We ran PBEsol on trigonal SnSi6C in P3m1 and found that its bulk modulus is 91 GPa.